Simulation summary

r²SCAN+rVV10 run on superlattice built from repeated rutile TiO₂/ZrO₂ (100) bilayers, period of 2 + 2 cation planes, relaxed to zero stress, Pc symmetry (remark: not checked against measurements) finished: effective coordination number of Zr = 6, largest displacement of Zr from its ideal site = 0.09 Å, largest displacement of O from its ideal site = 0.14 Å